First-principles data

Q: What does r²SCAN+rVV10//rev-vdW-DF2 give for the decomposition of the SiN adsorbate to N and Si adatoms on iridium (211) (remark: the same calculation in rev-vdW-DF2 missed its lab check)?
A: The activation barrier from the adsorbed reactant is 0.92 eV.

Q: What does HSE06 ΔSCF on r²SCAN+rVV10 geometries give for a Hf atom (bonded to 4 Cl, and to Ge of the surface) of intact adsorbed HfCl4 on p(2×2) asymmetric-dimer reconstruction of clean Ge(100) (coverage 0.78 × 10¹⁴ cm⁻²) (remark: its lab check passed, but had no case like this; its calibration, in a metal, may not carry over; less sure, as electrons probably drifted into a level that the hole pulls down; less sure for a transition metal in a compound)?
A: The core-level Hf 4f7/2 binding energy (from the vacuum level of the adsorbate-free surface, calibrated to one measured line) is 21.40 eV.

Q: What does binary-encounter-Bethe (BEB) theory on Hartree-Fock orbitals with an ωB97M-V threshold give for gaseous InH2 (name: indium dihydride) (remark: not checked against measurements)?
A: The electron-impact ionization rate coefficient (Maxwellian electrons, kT = 2 eV) is 5.3e-16 m³/s, the electron-impact ionization rate coefficient (Maxwellian electrons, kT = 3 eV) is 2.8e-15 m³/s, the electron-impact ionization rate coefficient (Maxwellian electrons, kT = 5 eV) is 1.3e-14 m³/s and the electron-impact ionization rate coefficient (Maxwellian electrons, kT = 10 eV) is 5e-14 m³/s.

Task: estimate the ωB97X-D3(BJ) result for gaseous HfCl2(OH)⁺ (singlet, cation of: dichloro(hydroxo)hafnium).
Answer: zero-point energy 0.425 eV, lowest harmonic wavenumber 83 cm-1 and highest harmonic wavenumber 3882 cm-1

Task: estimate the r²SCAN+rVV10 result for a free-standing (-111) slab of monoclinic (P21/c) ZrO2 with 6 cation layers (bare slab, 2 Gd_Zr + 1 V_O per 44 Å² cell, Gd in the topmost cation layer) (remark: not checked against measurements).
Answer: solution energy (taking up bixbyite Gd2O3 and giving off monoclinic ZrO2) -0.365 eV per Gd and change on doping in the vacuum-level step (face near the dopants minus far face) -1.08 eV

Q: What does RPBE give for B interstitial at the 1/3⟨11-20⟩(0001) edge dislocation in hexagonal Co (P63/mmc) (1/3⟨11-20⟩(0001) slip system, line direction ξ = ⟨1-100⟩, 1 defect per 8.7 Å of line length)?
A: The distance from B to its nearest atom (in the bulk) is 1.91 Å, the Löwdin charge of B (in the bulk) is -1.14 e and the Hirshfeld moment of B (in the bulk) is 0.08 μB.

Q: What does ωB97M-V//ωB97X-D3(BJ) give for the gas-phase ion-pair formation e⁻ + ClO2F → ClO2⁺ + F⁻ + e⁻ (remark: not checked against measurements)?
A: The thermochemical threshold energy at 0 K is 9.33 eV.

Task: estimate the r²SCAN+rVV10 result for the pristine monoclinic ZrO2(-111) slab after adding 1.5 HBr per nm² as adsorbate (periodic surface cell, 1.33 nm² in area).
Answer: mean Bader charge before the modification (surface Zr bonded to 1 Br of the added atoms) 2.65 e, mean Bader charge after the modification (surface Zr bonded to 1 Br of the added atoms) 2.63 e, mean length of the intact back bonds to O before the modification (surface Zr bonded to 1 Br of the added atoms) 2.115 Å and mean length of the intact back bonds to O after the modification (surface Zr bonded to 1 Br of the added atoms) 2.163 Å

Q: What does r²SCAN give for an O atom (bonded to 3 In; 3.35 Å from the defect) at interstitial H (charge -1; as H on metal; nearest metals In at 1.7 Å, Zn at 3.0 Å, Ga at 3.2 Å, Zn at 3.4 Å and Zn at 3.5 Å) in non-crystalline InGaZnO4 formed by cooling at 270 kelvin per picosecond (remark: such values missed their lab check; a learned potential made the glass; usually not the lowest form at this charge)?
A: The quadrupole coupling C_Q of ¹⁷O is 5.35 MHz and the field-gradient asymmetry η is 0.19.

Q: What does PBE0-D3(BJ) give for the gas-phase reaction GaMe2Cl + H2O → GaMe2(OH) + HCl (remark: not checked against measurements)?
A: The reaction enthalpy at 298 K is 69.1 kJ/mol and the reaction entropy at 298 K and 1 bar is 1 J/(mol K).

Task: estimate the ωB97M-V/SMD//B3LYP-D4 with no outer waters result for Ge(HO2)2(OH)4²⁻ (aq) (octahedral, singlet, ligand bound by 2 O, protonated at O ×2; ligand, in any protonation state: peroxide).
Answer: intrinsic atomic orbital charge on Ge 1.63 e, mean intrinsic atomic orbital charge per HO2 ligand -0.71 e, mean intrinsic atomic orbital charge per hydroxide ligand -0.55 e and intrinsic atomic orbital charge on the most positive H 0.382 e

Q: What does ωB97M-V//ωB97X-D3(BJ) give for the gas-phase dissociative ionization e⁻ + W(tBu)F5 → W(tBu)F4 + F⁺ + 2 e⁻ (remark: not checked against measurements)?
A: The thermochemical threshold energy at 0 K is 21.58 eV.

Q: What does PBE0-D3(BJ)//ωB97X-D3(BJ) give for the gas-phase dissociation Si(OMe)(OEt) → Si(OMe) + OEt (remark: not checked against measurements; a structure keeps a stray imaginary mode)?
A: The bond dissociation energy at 0 K is 4.50 eV.

Task: estimate the r²SCAN on r²SCAN+rVV10 geometries result for a C atom (bonded to 2 H, N and C; one of 2 alike) of intact adsorbed SiMe3(NEt2) on bare Mo(110) slab (coverage 0.89 × 10¹⁴ cm⁻²).
Answer: Bader charge of C (ground state) 0.33 e, Bader charge of C (with the core hole, counting its charge) -0.75 e and adsorbate's gain of Bader electrons with the core hole (which overstates the charge transfer) 0.47

Task: estimate the r²SCAN+rVV10//rev-vdW-DF2 result for the reaction CHCHCHC* → CHCHC* + CH* on Al/Sc-terminated Al3Sc(111) (remark: not checked against measurements).
Answer: reaction energy (each species adsorbed separately) 0.53 eV

Task: estimate the r²SCAN + dilute-defect thermodynamics result for orthorhombic TiSi (Pnma) (0.2 at% Ti above stoichiometry) (remark: this method missed its lab check on diffusion in compounds).
Answer: effective activation energy at 300 °C of diffusion by the Si vacancy, formation plus migration (along b) 1.48 eV, effective activation energy at 300 °C of diffusion by the Ti vacancy, formation plus migration (along b) 6.99 eV, effective activation energy at 300 °C of diffusion by the divacancy, formation plus migration (along b) 5.15 eV and effective activation energy at 300 °C of diffusion by the Si interstitial, formation plus migration (along b) 7.57 eV